We ran LAK on r2SCAN geometries on a Ga atom (neighbours O at 1.86, 1.89, 1.94, 2.07 and 2.08 Å; nearest metal Ga at 3.05 Å; 2.65 Å from the defect) at interstitial H (charge +1; as a hydroxyl; nearest metals Ga at 2.4 Å, Ga at 2.7 Å, Zn at 2.7 Å, Ga at 2.8 Å and Ga at 3.2 Å) in non-crystalline InGaZnO₄ (remark: such values missed their lab check; a learned potential made the glass; includes a lasting rearrangement of the glass; the sign means little, as η is near 1) and found that its NQCC C_Q for Ga-71 is 30.7 MHz and its electric-field-gradient (EFG) asymmetry η is 0.93.